amorphous InGaZnO4 generated with a cooling rate of 270 K/ps, In atom (neighbours O at 2.07, 2.07, 2.13, 2.36 and 2.38 Å; nearest metal Ga at 2.96 Å), defect-free, quenched sample 7 | r²SCAN (remark: not checked against measurements; a learned potential made the glass) | initial-state In 1s binding energy relative to the average for indium in the defect-free film: 0.36 eV
low quartz (SiO2), Al–As defect pair (Al_Si–As_Si), charge -1, spin 1/2, about C1 symmetry, nucleus: O with 1 Si at 1.61 Å and 1 As at 1.85 Å, 1.85 Å from the atom with the most spin | HSE06 (remark: this charge is never the stable one) | isotropic hyperfine interaction with the oxygen-17 nucleus: -138 MHz | oxygen-17 anisotropic hyperfine constant b, defined by A∥ = a + 2b: -36.8 MHz | electric quadrupole interaction constant eQV_zz/h of O-17: -5.61 MHz | electric field gradient asymmetry parameter: 0.77 | net spin within the atom's Voronoi cell: 0.217 electrons | s-orbital spin population in the atom's PAW sphere: 0.017 electrons
Ag segregant at the Al-terminated Mo(110)/α-Al2O3(0001) coincidence interface, most stable site, one solute atom per 0.77 nm², matched at 11:4 surface cells, rotated by 7.1°, Al2O3 strained by 2.4% and -3.9% | r²SCAN (remark: an idealized interface, with no sites tried inside the Al2O3) | nearest Al neighbour distance from the Ag solute: 2.77 angstrom | nearest Mo neighbour distance from the Ag solute: 2.80 angstrom | nearest O neighbour distance from the Ag solute: 3.22 angstrom | Bader charge on the Ag solute atom: -0.78 e | Voronoi volume of the Ag solute: 18.5 Å^3
clean monoclinic HfO2(-111), ordered monolayer of the phosphonic acid C12H27O3P (R-PO(OH)2 → RPO3H* + H*, R = dodecyl, H* on a surface anion), 2.29 molecules per nm², 1 per cell | r²SCAN+rVV10 on rev-vdW-DF2 geometries (remark: this kind of calculation missed its lab check; such changes were mostly too negative; protons moved, so the layer isn't quite the equation's product) | work function change upon coating (vacuum level shift, no band bending): -1.27 eV
P21/c monoclinic phase of ZrO2 with Sr dopants on 3.12% of cation sites and Mo co-dopants on 3.12%, stress-free, one quasi-random Zr30SrMoO64 cell | r²SCAN+rVV10 | mean strain-clamped static permittivity, electronic plus ionic: 20.9 | minimum principal value of the static relative permittivity tensor at fixed strain: 16.8 | intermediate principal component of the static permittivity tensor (clamped): 22.1 | largest principal low-frequency dielectric constant, clamped (fixed strain): 23.8
Zn_Si in Mo3Si(110) (Si-terminated, top-plane site) | rev-vdW-DF2 | height of Zn relative to the top atomic plane of the clean surface: 0.21 angstrom | Zn displacement from the ideal lattice site: 0.22 angstrom | nearest-neighbor Zn–Mo distance: 2.67 angstrom | Bader charge of the zinc atom: -0.15 e | largest atomic displacement in the host lattice: 0.09 angstrom
free-standing (01-11) film of 6 cation layers cut from hexagonal (P-3m1) La2O3, indexed on a 3.9 × 3.9 × 6.1 Å cell, 2×1 cell, with 3 H2O taken up on each face per 55 Å² cell | r²SCAN on r²SCAN+rVV10 geometries (remark: not checked against measurements) | energy relative to the bulk hexagonal (P-3m1) phase and free H2O at 0 K: -113.8 meV per cation
gas-phase dissociative attachment (e + Mo(CO)(N2) → N2 + Mo(CO)⁻) | PBE0-D3(BJ)//ωB97X-D3(BJ) (remark: not checked against measurements; a ground state's spin is unsure) | thermochemical threshold at 0 K: 0.15 eV
porous organosilicate glass (SiCOH) with a CH3:Si ratio of 2:3 (Si27C18O45H54 model), reaction Si-CH3 + HF → Si-F + CH4 of one molecule with one Si-CH3 bond, at one 1.84 Å bond picked for a low transition state, with the attacked Si bonded to O at 1.62, O at 1.62, O at 1.63 and C at 1.84 Å, and the leaving C to H at 1.09, H at 1.10, H at 1.10 and Si at 1.84 Å at angles of 110°, 111° and 111° to the bond | PBE0-D3(BJ) on r²SCAN+rVV10 geometries (remark: the same calculation in r2SCAN+rVV10 missed its lab check on reaction energies; the glass is a bond-switching model) | net reaction energy (zero at infinitely separated molecule and glass, byproduct evolved as free gas, exothermic negative): -1.41 eV
bare Mo(110), reaction Mo(CO)6 → Mo(CO)5* + CO* at a full inhibitor layer of 1-hexyne (bound by BuCCH → C6H9* + ½ H2; 5.9 per nm²), 1.54 nm² cell, gas at 10 Pa | transition-state theory on r²SCAN+rVV10 (remark: not checked against measurements; from a constrained structure, not a true saddle; the final products' energy is unknown; with estimated vibrations) | log₁₀ of the net reaction rate per surface site (s⁻¹) at 150 °C, side reactions ignored: -67.5 | log₁₀ of the net reaction rate per surface site (s⁻¹) at 250 °C, side reactions ignored: -55.3 | log₁₀ of the net reaction rate per surface site (s⁻¹) at 350 °C, side reactions ignored: -47.0
clean p(2×2)-reconstructed Si(100) surface with asymmetric dimers, Ge2H6 adsorbed, 1.18 nm² cell | HSE06-D3(BJ)//r²SCAN+rVV10 (remark: not checked against measurements) | E_ads of the molecule (negative = bound): -0.92 eV
loss of Cl⁻ from AsCl2(SH) on gas-phase electron attachment to leave neutral AsCl(SH) | ωB97M-V//ωB97X-D3(BJ) (remark: not checked against measurements) | thermochemical threshold at 0 K: -0.45 eV